Simulation summary

According to rev-vdW-DF2, NH2NH(ads) on Ru(0001) with an initial acetylacetonate coverage of 2.5 per nm² (1.59 nm² cell, acac: acetylacetonate) has an adsorbate net charge from Bader charge analysis of -0.20 e, an adsorption-induced work function shift Δφ of -0.43 eV and a highest harmonic vibrational frequency of the adsorbate of 3290 1/cm. At the rev-vdW-DF2 level, MoO(PhEt) adsorbed on Mo(110) (PhEt: ethylbenzene) shows an adsorbate net charge from Bader charge analysis of -1.88 e, an adsorbate-induced work function change, one adsorbate per 1.75 nm² of -0.71 eV and a highest harmonic vibrational frequency of the adsorbate of 3068 1/cm.